compound, case, functional, remark, result
amorphous HfO2 with 6.7 OH/nm², "reaction O-H* + Y(MeCp)3 → O-Y(MeCp)2* + MeCpH (Y(MeCp)3 = tris(methylcyclopentadienyl)yttrium) at a full inhibitor layer of butanethiol (bound by BuSH + OH* → C4H9S* + H2O; 3.3 per nm²), less one molecule per cell,, 1.19 nm² surface unit cell", rev-vdW-DF2//r2SCAN+rVV10, not checked against measurements; an unconfirmed saddle; one patch of a glass that a learned potential made, "transition-state energy (relative to the separated reactants) -0.42 eV; activation barrier (from the adsorbed state) 0.78 eV; shift of the transition-state energy by the inhibitor (inhibited less uninhibited surface, each at its best site) 0.39 eV"
clean (111) surface of copper, "reaction [C2H3O2]* + Ru(chd)(CO)3 → [C2H3O2]Ru(chd)(CO)2* + CO (Ru(chd)(CO)3 = tricarbonyl(1,3-cyclohexadiene)ruthenium) at a full inhibitor layer of acetic acid (bound by AcOH → C2H3O2* + ½ H2; 6.7 per nm²), less one molecule per cell,, 1.48 nm² surface unit cell", optB88-vdW//r2SCAN+rVV10, not checked against measurements; an unconfirmed saddle, transition-state energy (relative to the separated reactants) 1.23 eV; activation barrier (from the adsorbed state) 2.02 eV
clean (110) surface of tungsten, "reaction [C4H9S]* + W(CO)6 → [C4H9S]W(CO)5* + CO at a full inhibitor layer of butanethiol (bound by BuSH → C4H9S* + ½ H2; 6.1 per nm²), less one molecule per cell,, 1.48 nm² surface unit cell", optB88-vdW//r2SCAN+rVV10, not checked against measurements; the reference layer relaxed to a lower form; the top may be a constrained point on the way into the layer, transition-state energy (relative to the separated reactants) 1.35 eV
clean (0001) surface of ruthenium, "reaction Ru(EtCp)2 → C14H17Ru* + H* (by C-H scission; Ru(EtCp)2 = bis(ethylcyclopentadienyl)ruthenium) at a full inhibitor layer of (diethylamino)trimethylsilane (bound by SiMe3(NEt2) → SiC7H18N* + ½ H2; 1.9 per nm²), less one molecule per cell,, 1.57 nm² surface unit cell", rev-vdW-DF2//r2SCAN+rVV10, "not checked against measurements; an unconfirmed saddle; the inhibitors move aside, over an unknown barrier", "transition-state energy (relative to the separated reactants) -1.29 eV; activation barrier (from the adsorbed state) 0.82 eV; shift of the transition-state energy by the inhibitor (inhibited less uninhibited surface, each at its best site) 0.54 eV"
amorphous SiO2 with 4.1 OH/nm², "reaction [C6H5O3P]H* + Ru(EtCp)2 → [C6H5O3P]Ru(EtCp)* + EtCpH (Ru(EtCp)2 = bis(ethylcyclopentadienyl)ruthenium) at a full inhibitor layer of phenylphosphonic acid (bound by PhPO3H2 + OH* → PC6H6O3* + H2O; 3.4 per nm²), 1.45 nm² surface unit cell", rev-vdW-DF2//r2SCAN+rVV10, "not checked against measurements; from a constrained structure, not a true saddle; one patch of a glass that a learned potential made; the slab has a lower form", transition-state energy (relative to the separated reactants) 1.80 eV; activation barrier (from the adsorbed state) 2.41 eV
clean (100) surface of TiN, "reaction Mo(CO)6 → Mo(CO)5* + CO* at a full inhibitor layer of pivalic acid (bound by tBuCOOH → C5H9O2* + ½ H2; 3.9 per nm²), 1.78 nm² surface unit cell", rev-vdW-DF2//r2SCAN+rVV10, "not checked against measurements; from a constrained structure, not a true saddle; the reference layer relaxed to a lower form", "transition-state energy (relative to the separated reactants) 5.88 eV; shift of the transition-state energy by the inhibitor (inhibited less uninhibited surface, each at its best site) 6.45 eV"